Formula & System & Method & Distance from Zn to Ge (the 4 nearest Ge) [Å] \\
\hline
diamond-cubic Ge & Zn at a substitutional site, charge state -2 & PBEsol & 2.38 \\